Relaxed structures from a DFT study of an N vacancy near the interface of Si3N4 on GaN(1-100)

They can include metastable forms and reference structures, such as a clean host or a free molecule. Learned potentials proposed many of the starting structures, and made any amorphous part.

A periodic cell (Ga160H36N299Si100, charge +1), relaxed in HSE06:
595
Lattice="12.7344 10.3688 0 -12.7344 10.3688 0 -0.7444 -0.0573 24.4299" pbc="T T T"
H -5.029 9.897 -0.001
Ga 7.798 12.956 0.445
Ga -1.781 2.432 0.529
Ga -8.052 12.722 0.506
Ga -1.798 12.803 0.523
Ga 4.693 12.798 0.457
Ga -4.956 12.938 0.454
N 4.57 14.836 0.528
N 4.546 4.426 0.633
N -11.307 9.601 0.619
N 1.434 9.607 0.613
Ga 1.481 2.497 0.689
N -1.871 4.449 0.73
N -5.025 4.601 0.687
N 1.338 4.555 0.678
N -1.884 9.686 0.69
N 10.841 9.685 0.679
Ga 1.465 12.902 0.662
N -1.933 14.822 0.734
N 1.282 14.946 0.697
N -5.1 14.963 0.661
N 4.745 9.662 0.836
Ga -8.176 7.737 0.936
Ga -1.887 7.72 0.919
Ga 1.297 7.687 0.904
Ga 4.541 7.72 0.894
Ga 7.704 7.696 0.933
N -7.997 9.678 0.87
Ga 1.272 18.046 0.911
Ga -1.909 18.089 0.92
Ga -5.009 7.7 0.962
N -4.961 9.639 0.983
N 7.771 9.635 0.963
Ga -0.193 10.335 1.52
Ga 12.538 10.323 1.522
N -3.399 12.312 1.54
N 9.347 12.311 1.536
N -0.181 1.909 1.56
Ga 2.934 5.121 1.644
Ga 3.04 10.337 1.637
N -9.638 12.274 1.635
N -6.472 12.338 1.603
N -0.193 12.288 1.551
N 3.101 12.294 1.594
N 6.262 12.346 1.571
Ga 2.951 15.499 1.574
Ga -3.432 5.127 1.721
Ga -0.265 5.128 1.671
Ga 6.119 5.118 1.736
Ga -9.705 10.312 1.656
Ga -3.376 10.371 1.736
Ga 9.354 10.371 1.728
Ga -3.481 15.495 1.716
Ga -0.309 15.507 1.687
Ga 6.121 15.489 1.682
N 2.911 17.449 1.749
N -6.621 7.055 1.837
N -0.293 7.09 1.817
N 2.925 7.075 1.752
N 6.087 7.051 1.814
Ga -6.505 10.398 1.811
Ga 6.228 10.409 1.786
N -0.333 17.467 1.841
N -3.433 7.066 1.868
N -3.472 17.433 1.857
Ga -0.208 2.532 3.442
N -0.203 9.71 3.414
Ga -3.396 12.916 3.445
Ga -0.214 12.905 3.434
Ga 3.025 12.924 3.445
Ga 9.343 12.917 3.441
N 2.97 14.877 3.436
N -0.209 20.079 3.42
Ga 3.024 2.541 3.477
N -3.418 4.489 3.532
N -0.23 4.487 3.498
N 2.969 4.499 3.477
N -9.758 9.685 3.486
N 2.982 9.694 3.466
N 9.355 9.705 3.542
Ga -6.549 12.922 3.478
Ga 6.186 12.931 3.452
N -6.605 14.865 3.536
N -3.441 14.859 3.529
N -0.25 14.857 3.505
N 6.135 14.87 3.503
Ga -6.6 7.738 3.623
Ga -3.415 7.741 3.641
Ga -0.246 7.749 3.602
Ga 2.946 7.733 3.573
Ga 6.125 7.746 3.61
Ga 9.304 7.742 3.634
N -6.564 9.701 3.599
N -3.375 9.706 3.55
N 6.168 9.706 3.576
Ga -0.262 18.119 3.617
Ga 2.937 18.09 3.573
N -1.796 1.919 4.389
N 1.397 1.921 4.38
Ga 1.366 5.134 4.423
Ga -11.361 10.335 4.389
Ga -1.768 10.339 4.421
Ga 1.379 10.343 4.378
Ga 4.557 10.346 4.44
Ga 10.96 10.338 4.421
N -8.138 12.288 4.427
N -4.966 12.292 4.42
N -1.797 12.289 4.388
N 1.4 12.296 4.363
N 4.595 12.295 4.405
N 7.765 12.294 4.405
Ga 1.367 15.501 4.4
Ga 4.539 15.514 4.427
Ga -5.008 5.144 4.455
Ga -1.817 5.134 4.451
Ga 4.537 5.148 4.456
N -8.209 7.098 4.492
N -5.012 7.095 4.523
N -1.819 7.091 4.519
N 1.359 7.093 4.474
N 4.528 7.101 4.493
N 7.706 7.098 4.518
Ga -8.18 10.335 4.453
Ga -4.965 10.342 4.478
Ga 7.765 10.346 4.467
Ga -5.012 15.515 4.476
Ga -1.832 15.503 4.454
N -1.842 17.46 4.524
N 1.347 17.459 4.478
Ga 1.385 2.551 6.247
N -11.361 9.694 6.232
N 1.377 9.698 6.223
Ga 1.387 12.923 6.234
N 1.379 14.875 6.249
Ga -1.799 2.547 6.258
N -5.007 4.508 6.284
N -1.818 4.498 6.287
N 1.38 4.505 6.264
N 4.554 4.514 6.286
Ga -8.193 7.743 6.32
Ga -5.009 7.74 6.341
Ga -1.822 7.732 6.335
Ga 1.365 7.738 6.301
Ga 4.544 7.749 6.321
Ga 7.72 7.744 6.338
N -8.189 9.7 6.277
N -4.978 9.696 6.289
N -1.779 9.692 6.258
N 4.547 9.705 6.265
N 7.753 9.698 6.279
N 10.951 9.692 6.259
Ga -8.159 12.931 6.278
Ga -4.98 12.927 6.279
Ga -1.799 12.916 6.258
Ga 4.575 12.934 6.26
Ga 7.752 12.929 6.267
N -5.009 14.876 6.299
N -1.826 14.867 6.288
N 4.553 14.885 6.267
Ga -1.831 18.101 6.34
Ga 1.361 18.102 6.304
N -0.199 1.912 7.19
Ga -3.418 5.135 7.221
Ga -0.217 5.13 7.199
Ga 2.964 5.15 7.214
N -6.605 7.108 7.241
N -3.421 7.089 7.24
N -0.222 7.087 7.215
N 2.952 7.105 7.219
N 6.128 7.109 7.244
Ga -9.785 10.339 7.182
Ga -6.582 10.347 7.171
Ga -3.376 10.331 7.176
Ga -0.192 10.328 7.187
Ga 2.952 10.344 7.175
Ga 9.354 10.332 7.172
Ga 6.151 10.351 7.164
N -9.761 12.296 7.191
N -6.573 12.303 7.216
N -3.384 12.286 7.197
N -0.196 12.283 7.185
N 2.975 12.299 7.181
N 6.159 12.305 7.205
N 9.347 12.287 7.191
Ga -6.594 15.524 7.233
Ga -3.419 15.505 7.231
Ga -0.217 15.498 7.192
Ga 2.964 15.517 7.201
Ga 6.14 15.522 7.218
N -3.43 17.459 7.243
N -0.229 17.454 7.217
N 2.949 17.471 7.22
Ga -0.197 20.694 7.19
Ga -3.388 2.548 9.048
N -0.211 4.483 9.034
Ga -0.242 7.722 9.041
Ga -9.784 7.75 9.046
Ga 2.953 7.753 9.045
N -9.776 9.707 9.013
N -6.581 9.72 8.98
N -3.387 9.677 8.984
N -0.181 9.679 9.023
N 2.961 9.71 9.006
N 6.152 9.722 8.974
N 9.344 9.677 8.982
Ga -9.753 12.948 9.04
Ga -0.192 12.9 9.049
Ga 2.982 12.949 9.032
N -0.212 14.852 9.03
N 2.983 14.898 9.048
Ga -0.245 18.088 9.044
N -0.184 20.046 9.025
Ga -0.193 2.53 9.052
N -3.439 4.497 9.06
N 2.984 4.529 9.057
Ga -3.447 7.721 9.074
Ga -6.602 7.764 9.075
Ga 6.133 7.766 9.077
Ga -3.386 12.917 9.054
Ga -6.569 12.956 9.074
Ga 6.163 12.958 9.064
N -6.588 14.9 9.068
N -3.441 14.866 9.068
N 6.146 14.901 9.057
Ga -3.45 18.09 9.078
Ga -1.824 5.092 9.949
N -1.843 7.046 9.937
N 1.352 7.091 9.943
Ga -4.975 10.347 9.875
Ga -1.798 10.287 9.912
Ga 7.757 10.348 9.873
Ga 10.934 10.285 9.911
Ga -8.168 10.397 9.872
Ga 4.567 10.4 9.868
N -1.846 17.414 9.943
N 1.349 17.459 9.947
N -1.788 1.873 9.97
N 1.417 1.905 9.995
Ga 1.377 5.13 9.963
Ga -5.025 5.153 10.04
Ga 4.576 5.173 10.02
N -8.201 7.126 9.982
N -5.039 7.104 10.035
N 4.534 7.126 9.982
N 7.694 7.104 10.041
Ga -11.339 10.318 9.993
Ga 1.398 10.322 9.99
N -1.784 12.243 9.973
N -4.97 12.312 10.001
N 1.419 12.277 9.991
N 7.762 12.312 9.994
N -8.18 12.358 10.011
N 4.554 12.359 10.005
Ga -1.824 15.46 9.952
Ga 1.376 15.499 9.96
Ga 4.576 15.542 10.011
Ga -5.024 15.521 10.05
N -4.973 9.685 11.642
N 7.759 9.684 11.64
N -8.12 9.779 11.644
N 4.615 9.78 11.64
Ga 1.296 7.737 11.747
N -1.788 9.588 11.693
N 10.944 9.585 11.691
Ga -1.762 2.458 11.826
Ga 1.459 2.523 11.839
N -1.835 4.401 11.753
N 1.406 4.468 11.786
Ga -1.904 7.646 11.759
Ga -8.25 7.823 11.783
Ga 4.487 7.824 11.783
Ga -1.762 12.827 11.831
Ga 1.458 12.894 11.837
N -1.837 14.769 11.757
N 1.404 14.839 11.784
Ga -1.906 18.011 11.768
Ga 1.294 18.103 11.754
N -5.076 4.549 11.904
N 4.609 4.618 11.888
Ga -5.083 7.763 11.893
Ga 7.652 7.762 11.899
N -11.303 9.692 11.856
N 1.434 9.695 11.853
Ga -8.167 13.039 11.875
Ga -4.935 12.964 11.864
Ga 4.566 13.042 11.87
Ga 7.797 12.966 11.857
N -5.078 14.917 11.914
N 4.61 14.988 11.879
Ga -6.508 10.415 12.543
Ga 6.226 10.417 12.542
N -0.301 6.962 12.625
Ga -3.375 10.148 12.629
Ga 9.358 10.148 12.623
N -6.561 12.335 12.649
N 6.173 12.337 12.644
N -0.304 17.332 12.638
Ga -0.236 4.963 12.705
N 2.855 7.102 12.697
Ga -12.965 10.246 12.748
Ga -0.237 15.334 12.709
N 2.853 17.473 12.705
N -0.098 1.853 12.752
Ga -3.403 4.964 12.786
Ga 2.942 5.167 12.763
N -3.467 6.948 12.765
Ga -0.228 10.25 12.75
Ga -9.598 10.334 12.766
Ga 3.139 10.339 12.763
N -3.353 12.109 12.798
N 9.38 12.109 12.79
N -0.096 12.225 12.755
Ga -3.404 15.328 12.796
Ga 2.944 15.539 12.758
N -3.471 17.311 12.777
N -6.734 7.374 12.933
N 6 7.372 12.939
Ga -6.614 5.305 13.04
Ga 6.117 5.302 13.05
N -9.698 12.3 12.985
N 3.034 12.303 12.982
H 6.165 12.514 13.648
H -6.568 12.508 13.653
N -8.892 9.167 14.139
N 3.848 9.166 14.134
H -0.771 9.886 14.142
H -0.77 20.246 14.141
Si -10.064 7.983 14.23
Si 2.672 7.985 14.215
N -3.774 9.205 14.217
N 8.965 9.204 14.211
Si -0.298 7.426 14.287
Si -0.302 17.791 14.304
N -3.431 3.892 14.371
N -0.306 4.05 14.35
N 3.167 4.353 14.419
Si -3.458 7.549 14.442
Si -7.279 8.559 14.351
Si 5.46 8.556 14.351
N -6.363 9.975 14.371
N 6.374 9.973 14.369
N -3.445 14.258 14.382
N -0.321 14.423 14.352
N 3.175 14.729 14.412
Si -3.152 2.202 14.508
Si -0.107 2.389 14.455
Si -3.156 12.569 14.518
Si -0.11 12.764 14.458
Si -3.464 17.915 14.454
N 1.059 8.456 14.597
Si 2.91 13.048 14.649
N 1.056 18.819 14.616
Si -9.821 13.039 14.652
N -1.852 7.513 14.952
N -6.729 15.378 15.008
N 6.021 15.379 14.992
N -1.859 17.874 14.968
N -1.567 1.784 15.121
N -1.568 12.155 15.126
Si -4.861 10.051 15.193
Si 7.879 10.051 15.184
N 1.401 2.149 15.392
N 0.287 6.3 15.415
N 1.397 12.543 15.396
N 0.282 16.663 15.433
H -1.564 0.86 15.533
Si 4.462 4.439 15.539
N -4.311 6.332 15.494
H -1.562 11.233 15.544
Si 4.478 14.807 15.525
N -4.326 16.697 15.516
N -4.155 11.609 15.639
N 8.585 11.609 15.627
N 2.873 7.158 15.68
N 2.875 17.529 15.699
Si -0.361 4.837 15.844
N -7.159 7.587 15.753
N 5.577 7.589 15.762
N -8.467 13.043 15.826
N 4.265 13.042 15.811
Si -3.553 4.694 15.854
H -1.792 7.288 15.937
Si -3.568 15.058 15.867
Si -0.371 15.2 15.853
Si -5.975 6.32 16.033
H -1.799 17.639 15.951
Si 6.742 6.307 16.051
Si 1.271 7.464 16.079
Si 1.271 17.824 16.098
H -5.418 13.889 16.436
N -1.954 4.865 16.515
N 7.694 9.058 16.547
H 7.33 13.903 16.462
N -1.967 15.226 16.519
N -5.056 9.07 16.562
Si -8.535 7.128 16.693
Si 4.189 7.14 16.681
H -6.028 8.809 16.686
H 6.721 8.801 16.676
N -4.477 3.572 16.881
N -10.52 10.476 16.91
N 2.213 10.513 16.887
N -4.506 13.939 16.889
N 4.241 5.399 16.997
N 4.27 15.756 16.988
Si 1.605 1.75 17.123
H 1.59 4.879 17.098
Si 1.608 12.16 17.138
H 1.563 15.256 17.126
N 0.649 4.525 17.227
N 0.63 14.878 17.242
Si -4.098 12.267 17.307
Si 8.653 12.266 17.292
N 0.777 8.056 17.545
Si -8.327 12.627 17.488
Si 4.415 12.639 17.475
H -2.851 9.815 17.61
H 9.905 9.796 17.601
N 0.783 18.397 17.575
Si 1.019 9.752 17.834
N -6.127 6.283 17.901
N 6.555 6.276 17.947
Si 8.524 9.487 17.949
Si -11.704 9.722 17.872
N -0.708 9.97 17.937
Si -4.228 9.497 17.968
N -7.969 10.989 18.037
N 4.772 10.998 18.027
N -0.697 20.329 17.955
Si -1.868 5.353 18.123
N -8.883 8.111 18.084
N 3.821 8.143 18.053
Si -9.309 9.849 18.105
Si 3.413 9.887 18.08
N -9.911 12.885 18.129
N 2.839 12.913 18.146
Si -1.872 15.714 18.127
N 5.624 13.679 18.237
N 0.235 2.015 18.259
N -2.637 2.123 18.285
Si 5.305 5.116 18.295
N -1.831 7.048 18.306
N -5.019 11.067 18.328
N 7.732 11.055 18.299
N 0.231 12.382 18.28
N -2.647 12.499 18.29
N -7.192 13.698 18.315
Si 5.376 15.477 18.252
N -1.837 17.41 18.31
Si -0.664 8.237 18.455
Si -0.665 18.591 18.47
Si -1.229 1.069 18.708
Si 0.372 3.716 18.704
Si -1.245 11.436 18.71
Si 0.364 14.082 18.735
H 2.208 6.3 18.847
H 2.342 16.567 18.846
N -3.39 5.14 18.978
N -4.28 8.095 18.97
N 8.456 8.091 18.962
Si -6.552 10.689 19.049
Si 6.201 10.668 19.015
N -3.405 15.505 18.969
N -1.148 4.228 19.237
N -10.647 9.838 19.25
N 2.073 9.876 19.218
Si -5.885 7.538 19.277
Si 6.854 7.54 19.264
N -1.164 14.601 19.252
Si -2.757 3.528 19.414
Si -3.203 6.853 19.384
Si 3.34 7.073 19.36
N -6.693 9.044 19.428
N 6.032 9.029 19.386
Si -2.776 13.899 19.421
Si -3.21 17.211 19.382
Si 3.422 17.375 19.407
N 4.604 5.886 19.729
N 4.765 16.232 19.713
Si 2.712 2.839 19.833
N 1.571 4.154 19.926
H -5.192 4.356 19.889
Si 5.812 13.158 19.903
Si 2.762 13.274 19.866
N 1.567 14.554 19.924
H -5.233 14.697 19.89
Si -7.01 13.211 19.993
N -0.15 8.39 20.066
H 5.316 8.949 20.101
N -0.16 18.749 20.08
H -7.389 8.959 20.163
N -1.688 10.835 20.366
N 11.115 10.896 20.385
Si -11.26 8.908 20.525
Si 1.466 8.968 20.495
N -6.814 11.586 20.532
N 6.015 11.558 20.503
N 4.325 13.649 20.499
N -8.533 13.688 20.572
N -5.757 14.184 20.597
N 7.005 14.193 20.576
N -9.922 7.817 20.816
N 2.825 7.884 20.798
H -0.56 3.325 20.94
N -3.22 2.853 20.955
N -2.749 6.901 21
N -5.857 7.241 21.001
N 6.83 7.224 20.98
N -10.659 12.117 20.953
N 2.139 12.201 21.025
N -3.266 13.215 20.953
H -0.667 13.736 20.969
N -2.793 17.247 21.006
Si 4.392 4.905 21.137
Si 4.768 15.18 21.113
H -2.019 6.211 21.192
H 6.947 6.258 21.242
Si -0.87 9.514 21.165
H -10.065 11.351 21.226
H -2.095 16.532 21.221
Si -0.854 19.897 21.17
H -5.802 6.277 21.286
Si 1.968 4.994 21.413
H 2.845 11.62 21.458
N -0.63 12.903 21.544
Si 1.743 15.355 21.478
Si -2.041 1.752 21.592
Si -2.109 12.083 21.562
N -0.556 2.602 21.655
N -12.036 9.753 21.831
N 0.692 9.766 21.819
Si -4.673 3.232 21.874
Si -4.717 13.593 21.868
N 3.346 15.577 21.895
Si 1.058 2.329 22.181
Si 0.956 12.702 22.151
N 1.299 6.343 22.292
Si -6.868 11.383 22.313
Si 5.898 11.393 22.283
Si -2.952 7.828 22.383
Si -5.793 8.269 22.444
Si 6.909 8.263 22.418
N 1.157 16.761 22.372
Si -2.978 18.198 22.374
H -1.07 3.933 22.46
Si 2.583 7.545 22.476
N -1.756 9.061 22.53
H -1.194 14.285 22.471
Si 2.625 17.809 22.508
N -1.79 19.436 22.5
N -4.217 9.031 22.649
N 8.485 9.023 22.649
N -7.38 15.218 22.636
N 1.507 3.936 22.681
N -6.99 9.592 22.683
N 5.731 9.595 22.654
N 1.191 14.297 22.669
N 5.597 15.226 22.671
N -4.355 14.983 22.847
N -4.243 4.599 22.855
N -1.174 4.876 22.872
N -5.634 12.479 22.911
N 7.137 12.472 22.899
N -1.314 15.224 22.862
N -10.036 9.171 23.114
N 2.694 9.193 23.118
N -2.599 11.688 23.197
N 10.169 11.693 23.204
N -8.309 11.616 23.336
N 4.438 11.638 23.298
Si 0.452 5.181 23.406
Si -2.9 10.019 23.386
Si 9.823 10.025 23.375
Si -11.502 10.069 23.395
Si 1.206 10.093 23.391
Si 0.306 15.573 23.431
Si 4.091 15.661 23.436
Si -5.711 5.329 23.51
Si -8.545 9.91 23.548
Si 4.2 9.945 23.528
Si -5.84 15.682 23.48
Si -2.715 5.156 23.56
Si 3.997 5.2 23.584
N 3.614 6.811 23.616
N -5.823 7.025 23.642
N 6.8 7.009 23.61
N -11.652 11.756 23.58
N 1.021 11.764 23.561
Si -2.828 15.53 23.568
N -2.818 6.815 23.72
N -8.977 6.923 23.681
N -2.883 17.192 23.722
H 0.142 6.8 24.032
H -0.023 17.178 24.085
H 6.972 9.844 24.411
